{"formula": "Zr2Ge", "sg": "P-62m, hexagonal", "xc": "SevenNet-l3i5 (machine-learned potential)", "formation enthalpy [eV per atom]": -0.71}
{"formula": "InGaAl2N4", "sg": "I-4, tetragonal", "case": "Va_Ga^0, 32 atoms/cell", "xc": "mBJ", "remark": "doubtful: the cell, or its vacuum, may be too small for this result", "M_tot per cell [μB]": 1, "highest spin moment of any atom [μB]": 0.182}
{"formula": "Pd3V2S8", "sg": "P-3m1", "case": "sheet, 3 layers", "xc": "HSE06+D3", "calculated Eg [eV]": 2.28}
{"formula": "La3Ag2Zn", "sg": "P4/mmm, tetragonal", "xc": "r2SCAN", "DOS near EF (about ±0.2 eV) [states/eV per atom]": 0.860}
{"formula": "La3RhPt2Sn3", "sg": "P-62m, hexagonal", "xc": "PET-MAD-S 1.6 (machine-learned potential)", "formation enthalpy [eV per atom]": -1.12}
{"formula": "K3H2F(100) surface", "sg": "Immm, orthorhombic", "case": "film thickness 5.8 Å", "xc": "r²SCAN+rVV10", "electron affinity [eV]": 0.49}
{"formula": "PtAu2Zn", "sg": "P4/mmm, tetragonal", "xc": "LDA", "DOS near EF (about ±0.4 eV) [states/eV per atom]": 0.192}
{"formula": "Rh3Ga2S2", "sg": "R-3m, rhombohedral", "xc": "HSE06", "calculated Eg [eV]": 0.00}
{"formula": "Ta2CrS5Se", "sg": "Cm", "case": "sheet, 2 layers", "xc": "HSE06+D3(BJ)", "total magnetic moment per atom [μ_B/atom]": 0.22}
{"formula": "CdHg5S2Se2Te2", "sg": "C2, monoclinic", "xc": "PET-OMat-S (machine-learned potential)", "formation enthalpy [eV per atom]": -0.22}
{"formula": "Sr2Cu4Ga3Sn", "sg": "P-4m2, tetragonal", "case": "Pd_Cu (site 3 of 3), Pd doping level: 6.25%", "xc": "r²SCAN+SOC", "DOS near EF (about ±0.4 eV) [states/eV per atom]": 0.426}
{"formula": "Ca4GeSe5", "sg": "I4, tetragonal", "xc": "PET-OMAD-S (machine-learned potential)", "bulk modulus B [GPa]": 48}
{"formula": "kotulskite (PdTe)", "sg": "P63/mmc", "xc": "PBEsol+DMFT", "maximum long-time d-shell magnetic moment in the paramagnetic phase [μB]": 0.034, "max. instantaneous d moment [μB]": 0.747, "m*/m_band": 1.032}
{"formula": "ZrIn2Ga(100) surface", "sg": "I4/mmm, tetragonal", "case": "film thickness 6.1 Å", "xc": "r²SCAN+SOC", "remark": "doubtful: it includes the strain energy of another functional's geometry", "surface energy per unit area [J/m2]": 1.30}
{"formula": "Ru2GaP", "sg": "P4/mmm, tetragonal", "case": "Va_Ru^0, 32-atom cell, chemical potentials of the pure elements", "xc": "r2SCAN", "formation energy [eV]": 1.37}
{"formula": "Ti3Cu4Ge2(10-10) surface", "sg": "P-62m, hexagonal", "case": "film thickness 5.3 Å", "xc": "HSE06", "work function [eV]": 3.72}
{"formula": "dehydroxylated pyrophyllite (Al2Si4O11)", "sg": "P-1", "case": "sheet, 2 layers", "xc": "HSE06+D3", "ionization potential (IP) [eV]": 8.13}
{"formula": "Co3Si", "sg": "Fm-3m, cubic", "xc": "LDA", "DOS near EF (about ±0.4 eV) [states/eV per atom]": 1.462, "spin polarisation in the vicinity of the Fermi level [%]": -64.89, "highest spin moment of any atom [μB]": 1.281}
{"formula": "Rh8Sn", "sg": "I4/mmm, tetragonal", "xc": "r2SCAN", "a [angstrom]": 8.180, "unit-cell edge length c [angstrom]": 3.863, "ρ [g/cm^3]": 12.11, "⟨dNN⟩ [angstrom]": 2.671, "smallest interatomic separation [angstrom]": 2.652}
{"formula": "InGa2Al2P5(100) surface", "sg": "I-4m2, tetragonal", "case": "film thickness 3.9 Å", "xc": "HSE06", "ionization potential (IP) [eV]": 5.92}
{"formula": "NbMo(111) surface", "sg": "Fd-3m, cubic", "case": "film thickness 11.1 Å", "xc": "HISS", "work function [eV]": 3.91}
{"formula": "TaNbNi(010) surface", "sg": "Fddd, orthorhombic", "case": "film thickness 8.4 Å", "xc": "r2SCAN", "⟨dNN⟩ [angstrom]": 2.545, "slab thickness between the outermost nuclei [angstrom]": 7.051, "smallest interatomic separation [angstrom]": 2.468}
{"formula": "Mg4ZnSn3(110) surface", "sg": "P4/mmm, tetragonal", "case": "film thickness 4.5 Å", "xc": "r2SCAN", "remark": "doubtful", "work function [eV]": 3.88}
{"formula": "Zr2Ti2CrN5", "sg": "I4/mmm, tetragonal", "case": "Va_Cr^0, 50 atoms/cell", "xc": "r2SCAN", "DOS near EF (about ±0.4 eV) [states/eV per atom]": 0.330, "spin polarisation in the vicinity of the Fermi level [%]": -0.92, "M_tot per cell [μB]": 10.81, "highest spin moment of any atom [μB]": 2.424}
{"formula": "ZrNb2N", "sg": "P4/nmm", "case": "(100) surface, 9.8 Å film", "xc": "r²SCAN+SOC", "work function [eV]": 3.39}
{"formula": "Ir2Cu3Al5", "sg": "C2/m", "xc": "r2SCAN", "atomic volume [Å3/atom]": 14.3}
{"formula": "FePt2Ni", "sg": "P4/mmm, tetragonal", "case": "In_Ni, substituted fraction x = 1/8", "xc": "PBEsol", "remark": "doubtful", "M_tot per cell [μB]": 36.19}
{"formula": "Sc5SnBi4", "sg": "I4/m, tetragonal", "case": "Pb_Bi, substituted fraction x = 1/12", "xc": "HSE06", "DOS near EF (about ±0.4 eV) [states/eV per atom]": 0.287}
{"formula": "MgTe", "sg": "R-3m", "case": "Bi substituting for Mg, 1 in 14", "xc": "HISS", "calculated widest band gap in the vicinity of the Fermi level [eV]": 1.132, "calculated highest occupied to lowest unoccupied eigenvalue gap [eV]": 1.132, "M_tot per cell [μB]": 1, "highest spin moment of any atom [μB]": 0.407, "experimental value": "undoped MgTe (phase not stated): band gap = 3.5 eV (approximate)"}
{"formula": "YInSe2", "sg": "R3m, rhombohedral", "case": "In_Se^0 (3-fold site), 28 atoms/cell", "xc": "PBEsol", "highest spin moment of any atom [μB]": 0.115}
{"formula": "HfPd", "sg": "Cmcm, orthorhombic", "case": "Zn_Pd, substituted fraction x = 1/12", "xc": "r2SCAN", "DOS near EF (about ±0.4 eV) [states/eV per atom]": 0.675}
{"formula": "TaPd2(001) surface", "sg": "I4/mmm, tetragonal", "case": "film thickness 16.7 Å", "xc": "PBEsol", "work function [eV]": 5.18}